[DD-r²SCANH] SnO in P63mc, on the lattice of PbO: calculated bandgap = 2.44 eV [expt.: unstrained SnO (P4/nmm): band gap 0.7 eV (indirect, optical absorption)]
[HSE06] YHfNO2 in I212121, at 10 GPa: calculated bandgap = 3.72 eV
[LDA] BaVNiP2 in I-4m2, +2% biaxial strain in the (001) plane: net spin moment = 0.16 μB/atom
[PET-OMAD-S (machine-learned potential)] KLiTlBi in R3m: Hill-averaged shear modulus GH = 9.12 GPa, Hill-averaged Young's modulus = 23.42 GPa, elastic modulus C11 = 36.78 GPa, elastic modulus C12 = 14.72 GPa, elastic modulus C13 = 10.83 GPa, elastic modulus C33 = 22.57 GPa
[LAK] HfFe4Ag in F-43m: net spin moment = 1.50 μB/atom
[vdW-DF-C09] VFeCoNi in Pmmm, at 3 GPa (remark: doubtful: the cells may be in different spin or electronic states, so their differences needn't come from the stated change): near-Fermi-level density of states (DOS, window half-width ≈ 0.4 eV) = 0.743 states/eV per atom, spin polarization near the Fermi level = -35.59 %, largest local magnetic moment (spin contribution) = 1.586 Bohr magnetons
[r²SCAN] Sc3GaAl4N8 in Cm, +2% biaxial strain in the (010) plane: mean atomic volume = 12.2 Å³ per atom
[MACE-MPA-0 (machine-learned potential)] CaIn3 in Pm-3m: Hill-averaged shear modulus GH = 18.09 GPa, Hill-averaged Young's modulus = 45.20 GPa, elastic modulus C11 = 50.32 GPa, elastic modulus C12 = 19.94 GPa, elastic modulus C44 = 20.32 GPa, Poisson's ratio (Hill) = 0.249